At the r²SCAN level, Cd2CaP2 (space group P-3m1, no. 164) (temperature: 300) shows a maximum directional lattice thermal conductivity at 300 K from the Boltzmann transport equation with r2SCAN of 3.79 W m⁻¹ K⁻¹, an average LTC at 300 K excluding isotope scattering, from r2SCAN Boltzmann transport calculations of 3.55 W m⁻¹ K⁻¹, a four-phonon scattering fraction for heat-carrying modes at 300 K from the Boltzmann transport equation with r2SCAN of 10 % and a MFP below which phonons contribute 50% of κ_lat at 300 K (r²SCAN, BTE) of 62.4 nm.